Computed values

[GGA-PBEsol] CaMgAl4 (space group F-43m), neutral Al-site vacancy, 48-atom simulation cell: density of states within about 0.4 eV of the Fermi level = 0.523 states/eV per atom
[HSE12s] Sn4Si4C5Ge3 (space group P1) (remark: doubtful): density of states within about 0.4 eV of the Fermi level = 0.079 states/eV per atom
[HISS] Ba2CaAu (space group R3m): density of states within about 0.4 eV of the Fermi level = 0.927 states/eV per atom
[r²SCAN] MoSi (space group P4/nmm), neutral Si-site vacancy, 32-atom simulation cell: density of states within about 0.4 eV of the Fermi level = 0.375 states/eV per atom
[r²SCAN] MoCu3Te4 (space group P-43m), I-for-Te substitution, substitution level 1/16: density of states within about 0.4 eV of the Fermi level = 0.707 states/eV per atom
[DFT-LDA] SrAl3Si (space group I4mm), Sb-for-Si substitution, substitution level 1/5: density of states within about 0.4 eV of the Fermi level = 0.433 states/eV per atom
[HSE] RuIr3 (space group C2/m), Ni-for-Ir substitution (site 3 of 3), substitution level 1/24: density of states within about 0.4 eV of the Fermi level = 0.687 states/eV per atom
[r²SCAN] LaPdAgAl2 (space group Cmme), Pb-for-Al substitution (5-fold site), substitution level 1/12: density of states within about 0.4 eV of the Fermi level = 0.592 states/eV per atom
[vdW-DF] As2Te5 (space group C2/m), neutral Te-site vacancy (2-fold site), 35-atom simulation cell: density of states within about 0.4 eV of the Fermi level = 0.271 states/eV per atom
[GGA-PBEsol] Y5Ni2Sn (space group Fmmm), neutral Sn on the Ni site, 32-atom simulation cell: density of states within about 0.4 eV of the Fermi level = 1.012 states/eV per atom
[vdW-DF3-opt1] rocksalt ScS: density of states within about 0.4 eV of the Fermi level = 0.546 states/eV per atom
[SOGGA] Fe5Co4Ni (space group P4/m): density of states within about 0.4 eV of the Fermi level = 0.973 states/eV per atom, spin polarisation near the Fermi level = -67.85 %, largest spin moment on one atom = 2.715 μB